First-principles data

With r2SCAN meta-GGA, we obtain for Ni6La12Ca in Im-3 a volume per atom of 29.6 Å³ per atom. Calculations on NbAg2 in P6/mmm with derived from VASP (r2SCAN) and from the RPA on formation and cohesion (on r2SCAN's orbitals) yield a RPA–DFT formation energy discrepancy of 0.022 eV atom⁻¹. With r2SCAN meta-GGA, we obtain for Rh7Sc4Ge6 in Im-3m a net magnetic moment μ of 0.00 Bohr magnetons per atom. Calculations on VP2O7 in P21 with r2SCAN+U (remark: the magnetic order is undecided) yield a maximum local moment m_max of 0.82 Bohr magnetons, a saturation magnetization of 0.09 T and a lowest energy among non-FM spin configurations, referenced to FM of 0.0 meV per magnetic atom. With HSE06 hybrid DFT, we obtain for SnCuLa3Se7 in P63 a calculated VBM–CBM gap of 2.26 eV. Calculations on the (111) surface of Co in Fm-3m with r2SCAN meta-GGA yield an electron work function of 5.10 eV. In the lab, Co (fcc, Fm-3m) shows a work function of 5 eV. Calculations on the (116) surface of InGaAlSb3 in Imm2 with r2SCAN+rVV10 yield a surface energy σ of 0.65 J/m². Calculations on the ordered AgIn0.5Ga0.5Te2(101) surface in I-4 with r2SCAN+rVV10 yield a surface energy σ of 0.42 J/m². With a learned potential, in random cells that it relaxed and DFT didn't, we obtain for CrCuTeO6 in P42nm (pair: Cr Cu) an E_ord (MLIP energies, cells relaxed with the MLIP and not DFT) of 9 meV/atom. Calculations on CoNi5S8 in R-3m with r2SCAN meta-GGA yield a density of 4.93 g/cm³, a formation energy with respect to competing phases of -4 meV/atom, an atomisation energy per atom of 4.20 eV atom⁻¹ and a DOS at the Fermi level of 0.32 per eV per atom. Calculations on the AlCo4Mn3(213) surface in I4/mmm with r2SCAN meta-GGA yield a surface energy σ of 2.49 J/m². Calculations on the ReWTa2(331) surface in Fm-3m with r2SCAN meta-GGA yield a surface energy σ of 3.60 J/m². Calculations on ScBi3O6 in R-3 (gap: G0W0) with G₀W₀@r2SCAN yield a calculated G0W0 direct quasiparticle gap of 3.88 eV. With r2SCAN meta-GGA, we obtain for the NiHf2P(111) surface in P21/m (without spin polarization) a surface energy σ of 1.86 J/m². Calculations on Zr2TlC in P63/mmc with r2SCAN meta-GGA yield a volume per atom of 18.6 Å³ per atom. With HSE06 hybrid DFT, we obtain for Ba2H3I in P-3m1 a calculated smallest valence-to-conduction band separation at the same k-point of 3.56 eV.